DFT results

Formula  Space group  Theory  Remark  Result  experimental value
HfTa14Nb  Cmmm  r2SCAN meta-GGA  -  reflection dip wavelength λ_dip 530 nm; R_min at the reflectivity dip 35 %  -
cesium calcium cadmium iodide (CsCaCdI5)  C2/c, monoclinic  r²SCAN+rVV10  -  magnitude of CQ(Ca) 2.16 MHz; maximum calcium nuclear quadrupole resonance (NQR) frequency 0.458 MHz; electric field gradient Vzz at Cd -3.53 ×10²¹ V/m²; asymmetry parameter η of the Cd EFG tensor 0.10  -
Nb5VMo4 intermetallic  P4/mmm, tetragonal  r2SCAN meta-GGA  -  formation energy -0.1 eV per atom  -
silver palladium fluoride (Ag2PdF8)  C2/m, monoclinic  r2SCAN meta-GGA  -  per-atom electron population of the occupied Ag(4d) states 9.3; centroid of the occupied Ag 4d PDOS (E_VBM = 0) -2.35 eV; per-atom electron population of the occupied Pd(4d) states 7.6; centroid of the occupied Pd 4d PDOS (E_VBM = 0) -3.75 eV; per-atom electron population of the occupied F(2p) states 5.6; centroid of the occupied F 2p PDOS (E_VBM = 0) -3.25 eV  -
IrPt intermetallic  R-3m, rhombohedral  r2SCAN meta-GGA  metallic, and in good metals electrons carry most of the heat  Pugh ratio (K/G) 2.60; longitudinal wave speed cL 4.68 km s⁻¹; shear-wave speed cs 2.36 km s⁻¹; average acoustic velocity 2.65 km s⁻¹; Debye temperature θD 321 K; minimum lattice thermal conductivity 0.87 W/(m·K)  -
magnesium palladium zinc germanide (MgPd4Zn2Ge)  P4/mmm, tetragonal  r2SCAN meta-GGA  -  dNN(Pd–Ge) 2.63 angstrom; dNN(Pd–Zn) 2.63 angstrom; dNN(Mg–Pd) 2.70 angstrom  -
YScAu2Ga2 intermetallic  P-3m1, trigonal  r2SCAN meta-GGA  -  bulk modulus B0 105 GPa  -
Li2ScIO6  R3, rhombohedral  r2SCAN meta-GGA  -  electron DOS mass mde 2.4 mₑ; effective density of states in the conduction band at room temperature 9.4e+19 per cm³; energy separation to the next conduction band 2.31 eV; mh* 4.8 mₑ; hole density-of-states effective mass 15 mₑ; VB effective density of states at room temperature 1.4e+21 per cm³  -
NaLiCe2S4  Imma  r2SCAN meta-GGA  -  mh* along a 33 mₑ  -
Y4SnGeC  Cmcm  r2SCAN meta-GGA  -  mean Y Bader volume 17.0 Å3; mean Sn Bader volume 46.5 Å3; mean Ge Bader volume 42.5 Å3; mean C Bader volume 17.9 Å3  -
RbTlI2  R-3m  r²SCAN+rVV10  -  formation energy -1.2 eV per atom  -
LaRh6Ge3Sb  P-6m2, hexagonal  r2SCAN meta-GGA  -  per-atom electron population of the occupied Sb(5p) states 3.1; occupied Sb 5p band center relative to the Fermi level -5.14 eV  -
calcium lanthanum copper sulfide (CaLaCuS3)  Pnma, orthorhombic  r2SCAN meta-GGA  -  volume per atom 21 Å³/atom  -
sodium manganese oxide (Na14Mn2O9)  P-3, trigonal  r²SCAN+U  -  elastic shear modulus 32.9 GPa; Young's modulus (Y) 82.9 GPa; Poisson's ratio 0.26; crystallographic density Dx 2.71 g/cc; bulk modulus B 57.5 GPa; AU 0.06  -
yttrium iridium silicide (YIrSi2)  Immm, orthorhombic  r2SCAN meta-GGA  -  elastic shear modulus 74.0 GPa; Young's modulus (Y) 190 GPa; Poisson's ratio 0.29; crystallographic density Dx 7.91 g/cc; bulk modulus B 148 GPa; AU 0.39  -
KAmBr3  Cmcm  r²SCAN+rVV10  -  mean K Bader volume 21.7 Å3; mean Am Bader volume 24.2 Å3; mean Br Bader volume 40.8 Å3  -
gallium vanadium fluoride (GaVF4)  C2/c, monoclinic  r²SCAN+U  -  per-atom electron population of the occupied F(2p) states 5.6; centroid of the occupied F 2p PDOS (E_VBM = 0) -5.02 eV  -
C8H14CuO12  P2_1, monoclinic  r²SCAN+rVV10  -  electron DOS mass mde 18 mₑ; effective density of states in the conduction band at room temperature 2e+21 per cm³; energy distance to the next-lowest conduction band with the same spin orientation 0.00 eV; energy separation to the opposite-spin conduction band minimum 2.76 eV; hole density-of-states effective mass 16 mₑ; VB effective density of states at room temperature 1.6e+21 per cm³  -
Ag2AuZn3 intermetallic  Fmmm, orthorhombic  r2SCAN meta-GGA  -  real part of the relative permittivity at 633 nm -21; optical dielectric constant (imaginary part, 633 nm) 14  -
Hf2V3Mn intermetallic  R-3m, rhombohedral  r2SCAN meta-GGA  -  Bader partial charge averaged over Hf sites 1.02 e; Bader partial charge averaged over V sites -0.25 e; Bader partial charge averaged over Mn sites -1.29 e  -
Rh2SbTe2  P6_3/mmc, hexagonal  r²SCAN+rVV10  -  Bader partial charge averaged over Rh sites -0.36 e; Bader partial charge averaged over Sb sites 0.50 e; Bader partial charge averaged over Te sites 0.10 e  -
Y2VO5  C2/c  r²SCAN+U  -  fully spin-polarised energy range at the top of the valence band 2.53 eV; E_CBM(opposite spin) − E_CBM 0.69 eV  -
calcium silver fluoride (CaAg2F8)  P4/mcc, tetragonal  r2SCAN meta-GGA  -  electric field gradient Vzz at Ag -21.6 ×10²¹ V/m²; asymmetry parameter η of the Ag EFG tensor 0.12; electric field gradient Vzz at Ca 0.36 ×10²¹ V/m²; asymmetry parameter η of the Ca EFG tensor 0.00; magnitude of CQ(Ca) 0.358 MHz; maximum calcium nuclear quadrupole resonance (NQR) frequency 0.077 MHz  -
copper germanide (Cu5Ge2)  R-3m, rhombohedral  r2SCAN meta-GGA  -  Cu 3d partial density of states at the Fermi level per eV per Cu atom 0.13; Ge 4s partial density of states at the Fermi level per eV per Ge atom 0.063; Ge 4p partial density of states at the Fermi level per eV per Ge atom 0.52  -
IF7 (iodine heptafluoride)  Aea2, orthorhombic  r²SCAN+rVV10  -  ΔE_hull 0.0 meV atom⁻¹; atomisation energy per atom 2.43 eV per atom; crystallographic density Dx 3.92 g/cc; spin-orbit-corrected formation energy per atom -1.460 eV per atom  density 3.62 g/cm³ (I, orthorhombic, 128 K)
rubidium sodium protactinium selenide (Rb4NaPa3Se8)  R-3m, rhombohedral  r²SCAN+rVV10  -  volume per atom 31 Å³/atom  -
Sr2PdAl4Si3  P-4m2  r2SCAN meta-GGA  -  magnitude of CQ(Pd) 124 MHz; maximum palladium nuclear quadrupole resonance (NQR) frequency 37.1 MHz  -
gold chromium sulfide (AuCrS4)  P2/m, monoclinic  HSE06 hybrid DFT  -  calculated electronic band gap 0.8 eV  -
francium indium telluride (FrInTe)  Cmcm, orthorhombic  r²SCAN+rVV10  -  dNN(In–In) 2.96 angstrom; dNN(In–Te) 2.97 angstrom; dNN(Fr–Te) 3.80 angstrom  -
La8Sb3AsTe4  R-3m, rhombohedral  r²SCAN+rVV10  -  hyperbolic bandwidth 0.00 eV; avg. Im ε_inter for λ from 800 to 2500 nm 1.7  -
lanthanum copper silver germanide (La2Cu3AgGe4)  P-4m2, tetragonal  r2SCAN meta-GGA  -  imaginary part of the dielectric constant due to interband transitions at 0.5 eV 77; imaginary part of the dielectric constant due to interband transitions at 0.75 eV 45; imaginary part of the dielectric constant due to interband transitions at 1 eV 27; imaginary part of the dielectric constant due to interband transitions at 1.25 eV 18; imaginary part of the dielectric constant due to interband transitions at 1.5 eV 14; imaginary part of the dielectric constant due to interband transitions at 2 eV 19  -
Sc3Zn3N  Fd-3m  r2SCAN meta-GGA  -  unscreened plasma frequency 1.63 eV; root-mean-square Fermi velocity 2.00 ×10⁵ m/s; ρ·λ 40.9 ×10⁻¹⁶ Ω m²  -